DFT results

F occupying the oxygen site in underdense a-InGaZnO4 (ρ = 5.53 g cm⁻³) (at an O site originally bonded to Ga at 1.85 Å, Zn at 1.87 Å, Zn at 1.97 Å) was studied in HSE06 (relaxed in HSE06) (remark: a learned potential made the glass; not checked against measurements; one site in one model; may include the glass's own relaxation; the glass itself moved as HSE06 relaxed it), where its Fermi level, counted upwards from the conduction band minimum, at which the ion takes two electrons and parts into a neutral O vacancy and a distant ion (charge +1) equals 0.79 eV.
F on O's site in amorphous Ga-Zn oxide (Ga:Zn = 1:1) (at an O site originally bonded to Ga at 1.80 Å, Zn at 1.85 Å, Zn at 1.96 Å) was studied in HISS (remark: a learned potential made the glass; not checked against measurements; one site in one model; includes a lasting rearrangement of the glass), where its Fermi level, counted upwards from the conduction band minimum, at which the ion takes two electrons and parts into a neutral O vacancy and a distant ion (charge +1) equals -0.61 eV.
F on O's site in amorphous In-Ga-Zn oxide (In:Ga:Zn = 3:1:1) (at an O site originally bonded to Zn at 2.07 Å, In at 2.12 Å, In at 2.16 Å, In at 2.22 Å) was studied in HISS (remark: a learned potential made the glass; not checked against measurements; one site in one model), where its Fermi level, counted upwards from the conduction band minimum, at which the ion takes two electrons and parts into a neutral O vacancy and a distant ion (charge +1) equals 0.46 eV.
Within hybrid DFT (HSE06), Cl_O in amorphous In-Ga oxide (In:Ga = 1:1) (at an O site originally bonded to Ga at 1.98 Å, Ga at 2.04 Å, In at 2.16 Å, In at 2.54 Å) (remark: a learned potential made the glass; not checked against measurements; one site in one model) is found to have a Fermi level, counted upwards from the conduction band minimum, at which the ion takes two electrons and parts into a neutral O vacancy and a distant ion (charge +1) of 1.20 eV.
Cl on O's site in amorphous Ga-Zn oxide (Ga:Zn = 1:5) (mean over sites) was studied in DD-PBE0 (remark: a learned potential made the glass; not checked against measurements), where its Fermi level, counted upwards from the conduction band minimum, at which the ion takes two electrons and parts into a neutral O vacancy and a distant ion (charge +1) equals -0.26 eV.
Within HISS, Cl_O in amorphous In-Ga oxide (In:Ga = 1:2) (at an O site originally bonded to Ga at 1.82 Å, In at 2.10 Å, In at 2.21 Å) (remark: a learned potential made the glass; not checked against measurements; one site in one model) is found to have a Fermi level, counted upwards from the conduction band minimum, at which the ion takes two electrons and parts into a neutral O vacancy and a distant ion (charge +1) of 0.47 eV.